## GaN, point defect Be(Ga), charge 0, spin 1/2, about C3v symmetry, nucleus: Be with 3 N at 1.71 Å, part of the defect, 2.65 Å from the atom with the most spin
r2SCAN on HSE06 geometries results
isotropic part of the beryllium-9 hyperfine coupling tensor: 1.66 MHz
⁹Be anisotropic hyperfine parameter b (A∥ = a + 2b): -0.47 MHz
⁹Be quadrupole coupling constant: 2.00 MHz
net spin within the atom's Voronoi cell: 0.002 electrons